Simulation summary

As3Ga4Sb in P-43m, P interstitial | r²SCAN+rVV10, against HSE06's band edges | donor ionization energy ΔE_D from the conduction band edge 0.64 eV | energy of the defect's acceptor level (E_VBM = 0) 0.47 eV | depth of the deepest CTL from the closest band edge 0.35 eV
B-type Sc2O3 in C2/m, Ni on Sc's site | r²SCAN, against HSE06's band edges | donor ionization energy ΔE_D from the conduction band edge 3.68 eV | energy of the defect's acceptor level (E_VBM = 0) 1.92 eV | depth of the deepest CTL from the closest band edge 1.92 eV
AsGeSe in Pnna, S interstitial | r²SCAN+rVV10, against HSE06's band edges | donor ionization energy ΔE_D from the conduction band edge 1.70 eV | energy of the defect's acceptor level (E_VBM = 0) 2.14 eV | depth of the deepest CTL from the closest band edge 0.57 eV
magnesium heptaboride in Imma, Li interstitial | a hydrogen-like model (on r²SCAN's band mass) (remark: a hydrogen-like estimate) | donor ionization energy ΔE_D from the conduction band edge 0.01 eV | depth of the deepest CTL from the closest band edge 0.01 eV
IrO6Y3 in R-3, Zn interstitial | r²SCAN, against HSE06's band edges | donor ionization energy ΔE_D from the conduction band edge 2.05 eV | energy of the defect's acceptor level (E_VBM = 0) 1.80 eV | depth of the deepest CTL from the closest band edge 1.80 eV
AlCu2GaS4 in I-4, Co interstitial | r²SCAN, against HSE06's band edges | donor ionization energy ΔE_D from the conduction band edge 1.20 eV | energy of the defect's acceptor level (E_VBM = 0) 2.34 eV | depth of the deepest CTL from the closest band edge 1.20 eV
BeCd3S4 in I-42m, Ge at the Cd position | r²SCAN, against HSE06's band edges | donor ionization energy ΔE_D from the conduction band edge 1.36 eV | depth of the deepest CTL from the closest band edge 1.34 eV
tetradymite-type Bi2SeTe2, N interstitial | r²SCAN+rVV10, against HSE06's band edges | donor ionization energy ΔE_D from the conduction band edge 0.42 eV | energy of the defect's acceptor level (E_VBM = 0) 0.29 eV | depth of the deepest CTL from the closest band edge 0.29 eV
AlInP2 in P-4m2, Cl interstitial | r²SCAN, against HSE06's band edges | donor ionization energy ΔE_D from the conduction band edge 1.03 eV | energy of the defect's acceptor level (E_VBM = 0) 1.45 eV | depth of the deepest CTL from the closest band edge 1.03 eV
scheelite-type yttrium vanadate, Ca at the Y position | r²SCAN, against HSE06's band edges | donor ionization energy ΔE_D from the conduction band edge 3.62 eV | energy of the defect's acceptor level (E_VBM = 0) 0.78 eV | depth of the deepest CTL from the closest band edge 0.78 eV
CaO4Sr3 in Pm-3m, Zn interstitial | r²SCAN, against HSE06's band edges | donor ionization energy ΔE_D from the conduction band edge 1.24 eV | depth of the deepest CTL from the closest band edge 1.24 eV
LaNb3O9 in C2/m, F interstitial | r²SCAN, against HSE06's band edges | donor ionization energy ΔE_D from the conduction band edge 2.71 eV | depth of the deepest CTL from the closest band edge 1.23 eV | energy of the defect's acceptor level (E_VBM = 0) 1.23 eV